Computed values

[r²SCAN] Ir(111), with a quarter layer of O in fcc hollows (2×2), recoil ejection of O from the surface, T = 0 K, cell area A = 1.02 nm², outward recoil ⊥ surface, outermost O bound to 3 substrate Ir atoms: mean length of its O-Ir bonds to the surface before the kick = 2.04 Å, initial Bader charge of the O recoil atom = -0.78 e, mean Bader charge ⟨q_Ir⟩ of its bonding partners before the recoil = 0.21 e